First-principles data

tetragonal SiGe (I-4m2, No. 119) by LDA → electronic DOS in a window of about ±0.2 eV centered on the Fermi energy 0.350 states/eV per atom, average Fermi velocity 13.25 10⁵ m/s
tetragonal Fe$_2$SrBaO$_6$ (P4/mmm, No. 123) by vdW-DF → electronic DOS in a window of about ±0.2 eV centered on the Fermi energy 0.221 states/eV per atom, maximum local spin moment 2.913 μ_B
trigonal Co$_5$Ir$_2$Ni$_3$ (P3m1, No. 156) by vdW-DF-cx → electronic DOS in a window of about ±0.2 eV centered on the Fermi energy 1.312 states/eV per atom, degree of spin polarisation around E$_F$ -27.40 %, maximum local spin moment 1.673 μ_B
rhombohedral Zn$_4$CdTe$_5$ (R-3m, No. 166) by TASK (remark: doubtful) → electronic DOS in a window of about ±0.2 eV centered on the Fermi energy 0.351 states/eV per atom
monoclinic InB$_3$P$_3$As (Cm, No. 8), at 2 GPa by LDA → electronic DOS in a window of about ±0.2 eV centered on the Fermi energy 0.055 states/eV per atom
orthorhombic MoTaAsP (Imm2, No. 44), +1.5% uniaxial strain along [100] by LDA → electronic DOS in a window of about ±0.2 eV centered on the Fermi energy 0.403 states/eV per atom, average Fermi velocity 4.591 10⁵ m/s
trigonal NbWZrC$_3$ (P3m1, No. 156) by WC → electronic DOS in a window of about ±0.2 eV centered on the Fermi energy 0.359 states/eV per atom
tetragonal CuMo$_2$Ti (P4mm, No. 99) by PBEsol → electronic DOS in a window of about ±0.2 eV centered on the Fermi energy 0.908 states/eV per atom, average Fermi velocity 2.507 10⁵ m/s